- VAg3 in Pm-3m: DFT-PBEsol (remark: without LO-TO splitting) maximum zone-center phonon frequency (no LO-TO splitting) 197 cm^-1
- InAlBi2 in Pmmn: DFT-PBEsol (remark: without LO-TO splitting) maximum zone-center phonon frequency (no LO-TO splitting) 206 cm^-1
- Mg5STe4 in I-4m2: r2SCAN+D3(BJ) (remark: without LO-TO splitting) maximum zone-center phonon frequency (no LO-TO splitting) 320 cm^-1
- Zn6TiO8 in Fm-3m, uniaxial strain ε = -0.75% along [111]: DFT-PBEsol (remark: without LO-TO splitting) maximum zone-center phonon frequency (no LO-TO splitting) 611 cm^-1
- Sn3SiGe4 in Cm, at 1 GPa: PET-OMAD-S (machine-learned potential) (remark: without LO-TO splitting) maximum zone-center phonon frequency (no LO-TO splitting) 334 cm^-1
- In2GaP3 in I-4m2, under 4 GPa: DFT-r2SCAN (remark: without LO-TO splitting) maximum zone-center phonon frequency (no LO-TO splitting) 369 cm^-1
- L12 TiAl3 in Pm-3m: DFT-r2SCAN (remark: without LO-TO splitting) maximum zone-center phonon frequency (no LO-TO splitting) 360 cm^-1
- Fe2InB2 in Cmmm, same cell size and shape as Fe2AlB2: DFT-PBEsol (remark: without LO-TO splitting) maximum zone-center phonon frequency (no LO-TO splitting) 986 cm^-1
- Ag2Ga2SSe3 in C2: DFT (LDA) (remark: without LO-TO splitting) maximum zone-center phonon frequency (no LO-TO splitting) 350 cm^-1
- InGa3P3Sb in Pm, +6.75% [010]/[100] shear strain: DFT-PBEsol (remark: without LO-TO splitting) maximum zone-center phonon frequency (no LO-TO splitting) 342 cm^-1
- SrIrNi in Imma: DFT-PBEsol (remark: without LO-TO splitting) maximum zone-center phonon frequency (no LO-TO splitting) 204 cm^-1
- GeS2 in Ibam: PET-OMAD-S+D3(BJ) (machine-learned potential) (remark: doubtful: it relaxed to a cell whose proportions differ from the given one's by over 8%; without LO-TO splitting) maximum zone-center phonon frequency (no LO-TO splitting) 447 cm^-1
- Rb2AlF6 in P-3m1, same cell size and shape as K2AlF6: DFT-HSE06 (remark: without LO-TO splitting) maximum zone-center phonon frequency (no LO-TO splitting) 583 cm^-1
- RbAgI2O6 in Pm, on the lattice of RbKI2O6: DFT-r2SCAN (remark: without LO-TO splitting) maximum zone-center phonon frequency (no LO-TO splitting) 797 cm^-1
- CoB in P6_3/mmc: HISS (remark: without LO-TO splitting) maximum zone-center phonon frequency (no LO-TO splitting) 777 cm^-1
- Pt4S3Se5 in P3m1, under biaxial strain of +3% in the (0001) plane: r2SCAN+D3(BJ) (remark: without LO-TO splitting) maximum zone-center phonon frequency (no LO-TO splitting) 306 cm^-1